Ca4SnSe5 (310) surface (I4/m) by r2SCAN+rVV10 → γ_surf 0.50 J m-2
CsBaCaH3S (P4/nmm) by r2SCAN → modulus of rigidity 10 GPa, Young's modulus E 24 GPa
Zn4Ti3Ge3O16 (P1) by DD-RSH-CAM with spin-orbit coupling → calculated difference between the lowest direct and fundamental band gaps (E_dir − Eg) in DD-RSH-CAM 0.00 eV
Cu5Sn4Sb2 (P-3m1) by r2SCAN → E_form 0.05 eV per atom
NaSr4O4F (310) surface (I4/m) by PBEsol → γ_surf 0.52 J m-2
Hf2Ta4C5 (P3_112) by r2SCAN → E_form -0.86 eV per atom
PbCd7Be8Te16 (P-4), interstitial H by a hydrogen-like model (on r2SCAN+rVV10's band mass) (remark: a hydrogen-like estimate) → acceptor CTL w.r.t. VBM 0.05 eV, energy separation between the deepest defect level and the nearest band edge 0.05 eV
PbSi23 (P3m1) by r2SCAN → mass density 2.84 g/cm^3, decomposition energy (negative if stable) 59 meV/atom, E_coh 4.53 eV per atom
NaCoMnO4 (Pmmn) by r2SCAN → total magnetic moment per atom 0.00 μB per atom
B2O3 (boric oxide) (P-6) by HSE06 → calculated energy gap 7.53 eV; vs observed: B2O3 (phase not stated): band gap 9.0 eV
KGd(CO3)2 (R-3) by r2SCAN → incompressibility 41 GPa
Zr5Ni6Sn5 (I-4m2) by r2SCAN → incompressibility 137 GPa
Ti2RuO6 (Cmmm) by r2SCAN → total magnetic moment per atom 0.00 μB per atom
MgO (magnesia) (P6_3/mmc) by r2SCAN → mass density 3.58 g/cm^3, decomposition energy (negative if stable) 54 meV/atom, E_coh 5.19 eV per atom; vs observed: MgO (Fm-3m): cohesive energy 1000 kJ/mol (enthalpy of atomization); MgO (magnesia, Fm-3m): density 3.58 g/cm³
Li4Pt7As6 (Im-3m) by r2SCAN → total magnetic moment per atom 0.00 μB per atom
LiGaAlSbO6 (Pna2_1) by r2SCAN → total magnetic moment per atom 0.00 μB per atom